Formula; Symmetry; Case; Theory; Remark; Conduction-band effective mass [mₑ]
tetragonal Sn₅Ge₃O₈; P4mm, tetragonal; -; r2SCAN; -; 0.26
orthorhombic Sr₄TaNbN₂O₆; Amm2, orthorhombic; -; LDA; doubtful; 0.30
monoclinic SrAg₂GeS₃Se; P2₁, monoclinic; -; TPSS; -; 0.23
tetragonal Pb₃MgS₄; P4/mmm, tetragonal; +3% biaxial strain in the (001) plane; optB86b-vdW; -; 0.17
trigonal MgZn₃SeTe₃; P3m1, trigonal; -; AK13; -; 0.27
monoclinic Pb₂Sc₂O₅; C2/m, monoclinic; -; r2SCAN; -; 0.80
tetragonal B₂Al₄P₃Sb₃; P4̄m2, tetragonal; -; mTASK; doubtful: the gap is so narrow that the bands may be inverted; 0.25
hexagonal trifluoroarsine; P6₃/mmc, hexagonal; -; HSE03; -; 1.30
tetragonal indium orthovanadate; I4₁/a, tetragonal; on the lattice of ScVO4; r2SCAN; -; 1.27
KMg4Bi3; P4/mmm; -; r2SCAN; -; 0.40
orthorhombic Ta₂MoO₈; Cmm2, orthorhombic; -; HSE06; doubtful; 2.22
zircon-type ytterbium orthoarsenate; -; -; MS2; -; 0.41
C7H5NO5; P-1; +0.75% biaxial strain in the (001) plane; r²SCAN+D3(BJ); -; 3.54
triclinic C₂₃H₁₂F₃NO₆S₄; P1̄, triclinic; at 2 GPa; rVV10; -; 4.14
tetragonal zirconium orthogermanate; P4/nbm, tetragonal; +1% biaxial strain in the (001) plane; r2SCAN; doubtful; 1.78
tetragonal Rb₂InBr₄Cl; I4mm, tetragonal; -; MVS; -; 0.60
rhombohedral PbTl₂Se₂O₈; R3̄m, rhombohedral; -; HSE06; -; 1.02
tetragonal W₃MoO₁₂; I4mm, tetragonal; +2% biaxial strain in the (110) plane; PBEsol; doubtful; 0.23
CH3Cl; Cmc21; -; rVV10; -; 0.87
Ba5Sb2OS; P4/mmm; -; r2SCAN; -; 0.27
tetragonal Cd₂GeSiN₄; I4̄2m, tetragonal; +1.5% biaxial strain in the (001) plane; PBEsol; -; 0.13
monoclinic BeHgZnCdS₄; Cm, monoclinic; -; BEEF-vdW; -; 0.16
triclinic YGaI₂Cl₂; P1̄, triclinic; +1% biaxial strain in the (001) plane; rVV10; doubtful; 1.41
orthorhombic K₂Au₂SnTe₄; C222, orthorhombic; -; r2SCAN; doubtful: the gap is so narrow that the bands may be inverted; 0.20
CsIO3; R3m; -1.6% biaxial strain in the (0001) plane; r2SCAN; doubtful: two programs disagree under PBEsol; 0.58
triclinic C₂₂H₁₀Cl₄N₂; P1̄, triclinic; at 3 GPa; optB88-vdW; -; 1.46
Al4SiC4; P63mc; at 1.5 GPa; r²SCAN-L; -; 0.34
orthorhombic silver tetrathioarsenate; Pmn2₁, orthorhombic; -; r2SCAN; -; 0.17
monoclinic La₂ZnPtO₆; C2/m, monoclinic; -; r2SCAN; doubtful; 1.29
tetragonal MgCd₂HgS₄; I4̄2m, tetragonal; +1.6% uniaxial strain along [100]; LDA; -; 0.12
hexagonal CsSnSb; P6₃mc, hexagonal; -; optPBE-vdW; -; 0.65
orthorhombic Mg₂CdS₂Te; Cmc2₁, orthorhombic; +1.5% biaxial strain in the (001) plane; r2SCAN; -; 0.22